* HgFeC4N4S4 in I-4, Br substitutional on S (Br_S), 1/8 substitution: PBEsol lattice parameter along the a axis 11.21 Å, lattice parameter c 4.691 Å, average distance from the dopant site to its nearest neighbor 1.792 Å, per-atom volume change ΔV/V0 1.694 %
* VB2F8 in C2/m, O substitutional on F (O_F) (site 3 of 3), 6.25% O doping: r2SCAN+D3(BJ) lattice parameter along the a axis 9.396 Å, b-axis lattice constant 6.010 Å, lattice parameter c 4.696 Å, average distance from the dopant site to its nearest neighbor 1.423 Å, per-atom volume change ΔV/V0 -0.046 %